First-principles data

When the (11-20) face of tungsten aluminum nitride WAlN2 in P3m1 (5.9 Å thin film) is calculated with PBEsol, the calculated smallest valence-to-conduction band gap at the same k-point is 0.401 eV.

We ran PBEsol on the (10-10) surface of PtCu5 in P-3m1 (4.5 Å film) and found that its ⟨dNN⟩ is 2.441 Å, its film thickness t from the outermost nuclear positions is 3.382 Å and its closest atom–atom distance is 2.391 Å.

When a neutral N vacancy (site 6 of 8) in Ge2SiN4 in Pm (28-atom cell, from the pure elements) is calculated with LDA (remark: doubtful: it includes the strain energy of another functional's geometry), the ΔEf is 3.39 eV.

When a MoGeSi(110) slab in C2/m (6.0 Å thin film) is calculated with r²SCAN (remark: doubtful: it includes the strain energy of another functional's geometry), the specific surface energy is 2.01 J/m².

When a SiPb(11-20) slab in P63mc (6.6 Å thin film) is calculated with PBE+D3(BJ) (remark: doubtful), the density of electronic states g(E) within roughly 0.2 eV on either side of the Fermi level is 0.455 states/eV per atom.

We ran PBEsol on the (100) face of titanium iridium oxide TiIrO4 in Cmmm (12.8 Å thin film) and found that its specific surface energy is 1.44 J/m².

We ran PBEsol on the (010) face of W2Mo intermetallic in Cmmm (9.5 Å thin film) (remark: doubtful) and found that its density of electronic states g(E) within roughly 0.2 eV on either side of the Fermi level is 1.009 states/eV per atom.

In experiments on the (001) surface of Au (Fm-3m), the work function is 5.47 eV (fcc, single crystal, (001) face). When a face-centered cubic Au(001) slab (12.4 Å thin film) is calculated with revPBE+D3(BJ), the workfunction is 5.03 eV.